Calculated properties

formula	space group	system	theory	remark	result
vacancy on the bcc Mo(321) surface	-	ideal bulk termination	RPBE	the same calculation in r2SCAN missed its lab check on pure metals' adatoms	migration energy barrier in the [1̄11] direction 0.99 eV; diffusion activation energy (formation + migration) along [1̄11] 1.49 eV
3C-SiC	F-43m	Ge migration by the interstitial mechanism, path: the lowest for long-range travel, charge 0	r²SCAN	not checked against measurements	diffusion energy barrier 1.93 eV
Al-Sc compound Al₂Sc	Fd3̄m, #227	aluminum–scandium divacancy	GGA-PBEsol	the same calculation in r2SCAN missed its lab check on diffusion in compounds	diffusion energy barrier 0.81 eV; activation energy for diffusion (formation + migration), stoichiometric crystal at 300 °C 4.23 eV
cubic Y₂O₃	Ia3̄, #206	vacancy-mediated B diffusion on the Y sublattice, path: the lowest for long-range travel, charge -3	r²SCAN	not checked against measurements	diffusion energy barrier 2.58 eV
Ru self-interstitial diffusion along the Σ5(210)[001] symmetric tilt grain boundary of CsCl-type RuAl	-	-	GGA-PBEsol	not checked against measurements; the defect's lowest form includes an antisite, and might come apart	energy barrier to migration along [001] 0.97 eV; energy barrier to migration along [12̄0] 1.94 eV; excess migration barrier over bulk for the easiest direction 0.90 eV; migration barrier in the easiest direction minus the bulk's, plus the segregation energy -2.27 eV
Ti2N	P42/mnm	Co migration by the vacancy mechanism, on Ti's site, paired with a vacancy of Ti	optB86b-vdW on r2SCAN geometries	not checked against measurements; activation energies built on it missed their lab check	migration barrier in all three dimensions 2.28 eV; E_saddle,max (solute hops) − E_min (solute–vacancy pair) 1.95 eV
HfSi	Pnma	Si on Hf's site paired with one Hf vacancy	GGA-PBEsol	the same calculation in r2SCAN missed its lab check on diffusion in compounds; a lower path may exist	energy barrier for migration in the a direction, Em 3.80 eV; total activation enthalpy of diffusion along [100], ΔHf + ΔHm, at stoichiometry and 300 °C 9.07 eV; migration energy along the b axis 2.73 eV; Qb (formation plus migration), stoichiometric composition at 300 °C 7.99 eV; migration energy along b, referenced to the lowest-energy metastable state on the migration path 2.72 eV; migration energy Em (∥ c) 3.12 eV
tantalum boride (TaB₂)	P6/mmm, #191	vacancy-mediated migration of Cu, substituting for Ta, as a complex with a vacant Ta site	PBEsol on r2SCAN geometries	not checked against measurements; activation energies built on it missed their lab check	migration energy in the (001) plane 5.49 eV; upper bound on the migration barrier for three-dimensional diffusion 8.40 eV; E_saddle,max (solute hops) − E_min (solute–vacancy pair) 5.49 eV
single Al vacancy at the Al-terminated I4/mmm-Al₄Ca(112) surface	-	unreconstructed surface, lowest-energy termination	r²SCAN	this method missed its lab check on pure metals' adatoms; a lower path may exist; uses lower magnetic states in which it wasn't relaxed	migration barrier across [1̄10] 1.19 eV; activation energy Q for diffusion transverse to [1̄10], formation plus migration, at exact stoichiometry and 300 °C 2.06 eV
tantalum nitride (TaN)	P6̄m2, #187	vacancy-mediated migration of Ni, substituting for N, as a complex with a vacant N site	PBEsol on r2SCAN geometries	not checked against measurements; activation energies built on it missed their lab check	migration energy in the (001) plane 2.91 eV; upper bound on the migration barrier for three-dimensional diffusion 5.76 eV; E_saddle,max (solute hops) − E_min (solute–vacancy pair) 0.46 eV
the Al vacancy on Al-terminated D513 Ni2Al3(10-10)	-	ideal cut, lowest-energy termination	r²SCAN	this method missed its lab check on pure metals' adatoms	migration energy barrier in the [010] direction 1.54 eV; total activation energy of diffusion (E_form + E_mig) in the [010] direction, stoichiometric crystal at 300 °C 2.43 eV; migration barrier across [010] 2.15 eV; activation energy Q for diffusion transverse to [010], formation plus migration, at exact stoichiometry and 300 °C 3.05 eV
bixbyite In₂O₃	Ia3̄, #206	Fe interstitial migration, path: the lowest for long-range travel, charge +2	r²SCAN	not checked against measurements	diffusion energy barrier 0.65 eV